NiAl2 in I4/mmm, (100) surface, 4.0 Å film
functional: r2SCAN meta-GGA
nearest-neighbor distance averaged over all atoms: 2.347 Å
extent of the slab's atomic coordinates along the surface normal: 2.727 Å
min. internuclear distance: 2.273 Å

Sc<sub>3</sub>YMg<sub>3</sub> in No. 176, (0001) facet, 5.2 Å thick film
functional: r2SCAN meta-GGA
γ<sub>surf</sub>: 1.06 J/m^2

Ta4Ni5Sn5 in I-4, neutral Sn vacancy (9-fold site), 28-atom cell
functional: r2SCAN meta-GGA
calculated highest occupied to lowest unoccupied eigenvalue gap: 0.090 eV

GeAs<sub>2</sub> (germanium diarsenide) in No. 55, two-dimensional structure, 1 layer thick
functional: r2SCAN+D3(BJ)-ATM
reciprocal of the direction-averaged inverse hole effective mass: 0.579 m_e

Pt<sub>2</sub>Sn<sub>2</sub>TiSe<sub>10</sub> in No. 156, substitutional Nb impurity at the Pt site (site 1 of 2), substituted fraction x = 1/6
functional: rVV10
highest spin moment of any atom: 0.422 Bohr magnetons

In<sub>3</sub>Hf<sub>5</sub> in No. 123
functional: MACE-MPA-0 (machine-learned potential)
bulk modulus B<sub>0</sub>: 95 GPa

ScFe6Ge4 in R-3m, (0001) surface, 19.6 Å film
functional: DFT (PBEsol)
remark: not the ground state
net spin moment: 0.98 Bohr magnetons per atom

Ir3PtNi4Si8 in Pm, neutral Ni vacancy (site 4 of 4), 32-atom cell
functional: r2SCAN meta-GGA
DOS within ~0.4 eV of E<sub>F</sub>: 0.231 states/eV per atom